Simulation summary

Within MACE-MPA-0 (machine-learned potential), Al3Ag3Co (space group R3m) is found to have a frequency of the lowest Γ-point optical mode (negative values denote imaginary frequencies) of 37.15 cm-1.
Within HSE06, Ca5SrS6 (space group C2/m) (remark: doubtful) is found to have an electron effective mass of 0.40 m₀.
Within LDA, TiRb2F5 (space group Immm) is found to have a DOS near EF (about ±0.2 eV) of 0.503 states/eV per atom, a spin polarization near the Fermi level of 100 % and a maximum atom-resolved spin moment of 0.888 Bohr magnetons.
The In_Pd[0] defect in InPd3 (space group P63/mmc) (24 atoms per supercell) was studied in LAK, where its DOS near EF (about ±0.4 eV) equals 0.366 states/eV per atom.
The I_Se defect (next to 3 Zr) in PtZrSe2Te2 (space group P3m1) (substituted fraction x = 1/8) was studied in rVV10, where its substitution energy equals 0.24 eV.
A slab model of the (101) surface of CaBaAsF (slab thickness of about 8 Å, surface indexed in the ordered cell) was studied in HSE06, where its calculated bandgap energy equals 1.97 eV.
Within rVV10, Sn3Se4 (space group C2/m) is found to have an atomic volume of 28.0 Å3/atom.
Within HSE06, the (101) surface of Mg5Pd (space group P4/mmm) (12.4 Å film) is found to have a DOS near EF (about ±0.2 eV) of 0.326 states/eV per atom.